{"compound": "CuPt", "space_group": "P4/mmm", "system": "(110) surface, film 9.8 angstroms in thickness", "method": "LDA", "remark": "doubtful: it includes the strain energy of another functional's geometry", "specific surface energy [J m⁻²]": 2.3}
{"compound": "Na3LiH4", "space_group": "Pm-3m", "method": "PBEsol", "conduction-band effective mass [m_0]": 0.64}
{"compound": "NaLiNb2O6", "space_group": "C2/c", "method": "PBEsol", "Debye characteristic temperature from elastic data [K]": 362.1}
{"compound": "WSBr", "space_group": "F-43m", "method": "PBE", "conduction-band effective mass [m_0]": 0.73}